Simulation summary

amorphous TiO2 surface bearing 4.1 OH groups per nm², MoO2Cl2 adsorbed on a full inhibitor layer of butylphosphonic acid (bound by BuPO3H2 + OH* → PC4H10O3* + H2O; 3.4 per nm²), 1.46 nm² slab cell, gas phase at 10 Pa | transition-state theory on optB88-vdW//r²SCAN+rVV10 (remark: not checked against measurements; one patch of a glass that a learned potential made; with estimated vibrations) | log10 of the equilibrium fractional coverage by the intact molecule at 400 °C, ignoring reactions -8.6
pristine W(110), MoCl5 adsorbed on a full inhibitor layer of ethanethiol (bound by EtSH → C2H5S* + ½ H2; 6.1 per nm²), less one molecule per cell,, 1.48 nm² slab cell, gas phase at 10 Pa | transition-state theory on r²SCAN+rVV10 (remark: not checked against measurements; the inhibitors move aside, over an unknown barrier; with estimated vibrations) | log10 of the equilibrium fractional coverage by the intact molecule at 400 °C, ignoring reactions 0.0
bare Ru(0001), bis(ethylcyclopentadienyl)ruthenium adsorbed on a full inhibitor layer of N,N-dimethylaniline (bound by PhNMe2 → C8H10N* + ½ H2; 1.9 per nm²), 1.57 nm² cell, gas at 10 Pa | transition-state theory on r²SCAN+rVV10 (remark: not checked against measurements; with estimated vibrations) | log10 of the equilibrium fractional coverage by the intact molecule at 250 °C, ignoring reactions -6.6
amorphous SiO2 with 4.1 OH per nm², tetrakis(dimethylamido)hafnium adsorbed on a full inhibitor layer of butylphosphonic acid (bound by BuPO3H2 + OH* → PC4H10O3* + H2O; 3.4 per nm²), 1.45 nm² cell, gas at 10 Pa | transition-state theory on r²SCAN+rVV10 (remark: not checked against measurements; one patch of a glass that a learned potential made; the slab has a lower form; with estimated vibrations) | log10 of the equilibrium fractional coverage by the intact molecule at 250 °C, ignoring reactions -9.6
amorphous Al2O3 surface bearing 7.2 OH groups per nm², 1,2-ethanedithiol adsorbed, 1.11 nm² slab cell, gas phase at 10 Pa | transition-state theory on optB88-vdW//r²SCAN+rVV10 (remark: not checked against measurements; one patch of a glass that a learned potential made; the slab has a lower form) | log10 of the equilibrium fractional coverage by the intact molecule at 250 °C, ignoring reactions -4.0
hydroxylated m-ZrO2(-111) with 4.5 × 10¹⁴ bridging OH/cm², MoCl5 adsorbed, 1.33 nm² slab cell, gas phase at 10 Pa | transition-state theory on ωB97M-V//r²SCAN+rVV10 (remark: not checked against measurements; includes a rearrangement of the surface) | log10 of the equilibrium fractional coverage by the intact molecule at 250 °C, ignoring reactions 0.0
pristine Cu(111), bis(ethylcyclopentadienyl)ruthenium adsorbed on a full inhibitor layer of 1-octanethiol (bound by OctSH → C8H17S* + ½ H2; 6.1 per nm²), less one molecule per cell,, 1.48 nm² slab cell, gas phase at 10 Pa | transition-state theory on r²SCAN+rVV10 (remark: not checked against measurements; with estimated vibrations) | log10 of the equilibrium fractional coverage by the intact molecule at 250 °C, ignoring reactions -9.0
Cu2O(100) with a bridging OH density of 5.6 nm⁻², as a model of the native oxide on Cu, butylphosphonic acid adsorbed, 1.43 nm² slab cell, gas phase at 10 Pa | transition-state theory on rev-vdW-DF2//r²SCAN+rVV10 (remark: not checked against measurements) | log10 of the equilibrium fractional coverage by the intact molecule at 250 °C, ignoring reactions -3.7
β-Si3N4(0001) with 6.0 Si-H/nm² and 6.0 NH/nm², (dimethylamino)trimethylsilane adsorbed, 1.50 nm² slab cell, gas phase at 10 Pa | transition-state theory on optB88-vdW//r²SCAN+rVV10 (remark: not checked against measurements) | log10 of the equilibrium fractional coverage by the intact molecule at 250 °C, ignoring reactions -7.4
clean TiN(100), bis(cyclopentadienyl)dimethylhafnium adsorbed, 1.16 nm² slab cell, gas phase at 10 Pa | transition-state theory on r²SCAN+rVV10 (remark: not checked against measurements) | log10 of the equilibrium fractional coverage by the intact molecule at 250 °C, ignoring reactions -5.4
bare Co(0001), tricarbonyl(trimethylenemethane)ruthenium adsorbed on a full inhibitor layer of acetylacetone (enol) (bound by Hacac → C5H7O2* + ½ H2; 2.7 per nm²), less one molecule per cell,, 1.47 nm² cell, gas at 10 Pa | transition-state theory on rev-vdW-DF2//r²SCAN+rVV10 (remark: not checked against measurements; the inhibitors move aside, over an unknown barrier; with estimated vibrations) | log10 of the equilibrium fractional coverage by the intact molecule at 250 °C, ignoring reactions 0.0
pristine Mo(110), trimethylindium adsorbed on a full inhibitor layer of butanethiol (bound by BuSH → C4H9S* + ½ H2; 5.9 per nm²), less one molecule per cell,, 1.54 nm² slab cell, gas phase at 10 Pa | transition-state theory on rev-vdW-DF2//r²SCAN+rVV10 (remark: not checked against measurements; with estimated vibrations) | log10 of the equilibrium fractional coverage by the intact molecule at 250 °C, ignoring reactions -9.4